Calculated properties

According to r2SCAN, La2SiP (Cmcm) has an upshift of the highest-wavenumber Raman line at 1% compressive linear strain of 17.9 cm-1.